Simulation summary

crystal; symmetry; functional; volume [Å³ per atom]
trigonal AlGaN₂; P3m1; SevenNet-0 (machine-learned potential); 11.2